Computed values

compound	symmetry	theory	hole mass (harmonic mean over directions) [m_e]
MoWSr₂O₈	No. 82	vdW-DF-cx+U	2.495